Within r2SCAN with HSE06 band edges, interstitial O in K2Cd(SeO3)2 [R-3m] (remark: further charges may be stable) is found to have an unpaired electron count at charge +1 of 1, an unpaired electron count at charge 0 of 0.00, an unpaired electron count at charge -1 of 1 and an unpaired electron count at charge -2 of 0.00. O substituting for P in IrP₂ [P2₁/c, #14] (at (0.34, 0.62, 0.13) on a 4e lattice site) was studied in r2SCAN with HSE06 band edges (remark: further charges may be stable), where its unpaired electron count at charge +1 equals 0.00 and its unpaired electron count at charge 0 equals 1. Within r2SCAN with HSE06 band edges, Sb substituting for Ge in Be₂GeSiP₄ [I4̄, #82] is found to have an unpaired electron count at charge +1 of 0.00 and an unpaired electron count at charge 0 of 1. Within r2SCAN with HSE06 band edges, Eu substituting for La in Ag₅LaBa₂S₆ [C2/m, #12] is found to have an unpaired electron count at charge 0 of 6 and an unpaired electron count at charge -1 of 7. Within r2SCAN with HSE06 band edges, F substituting for O in Ta₂Sr₄O₉ [P6₃/m, #176] (Wyckoff site 12i, x = 0.08, y = 0.35, z = 0.6) is found to have an unpaired electron count at charge +1 of 0.00, an unpaired electron count at charge 0 of 1 and an unpaired electron count at charge -1 of 0.00. A P interstitial in InRbCs₂P₂ [Ibam, #72] was studied in r2SCAN+rVV10 with HSE06 band edges, where its unpaired electron count at charge +2 equals 1, its unpaired electron count at charge +1 equals 0.00, its unpaired electron count at charge 0 equals 1 and its unpaired electron count at charge -1 equals 0.00. Within r2SCAN with HSE06 band edges, an Al vacancy defect in AlHg₂CuS₄ [I4̄, #82] is found to have an unpaired electron count at charge +1 of 0.00, an unpaired electron count at charge 0 of 1, an unpaired electron count at charge -1 of 0.00, an unpaired electron count at charge -2 of 1 and an unpaired electron count at charge -3 of 0.00. Within r2SCAN+rVV10 with HSE06 band edges, Al substituting for Zr in ordered Hf₀.₇₅Zr₀.₂₅S₂ [R3̄m, #166] is found to have an unpaired electron count at charge +1 of 0.00, an unpaired electron count at charge 0 of 1 and an unpaired electron count at charge -1 of 0.00.